MS-B86bl gives the (11-20) facet of rhombohedral VTi3C3N [R3m, rhombohedral] (slab thickness = 7.5 Å) (remark: doubtful: it includes the strain energy of another functional's geometry) a specific surface energy of 3.31 J/m2.

DFT (LDA) predicts that the (100) surface of Ti3GaN [P4/mbm] (11.3 Å film) (remark: doubtful: it includes the strain energy of another functional's geometry) has a specific surface energy of 2.49 J/m2.

DFT-r2SCAN predicts that the (001) facet of monoclinic Pd-Ni compound Pd3Ni2 [C2/c, monoclinic] (slab thickness = 8.6 Å) has a specific surface energy of 1.55 J/m2.

HSE12 predicts that the (111) facet of cubic Mg2RuH6 (magnesium ruthenium hydride) [Fm-3m, cubic] (slab thickness = 11.4 Å) (remark: doubtful: it includes the strain energy of another functional's geometry) has a specific surface energy of 0.50 J/m2.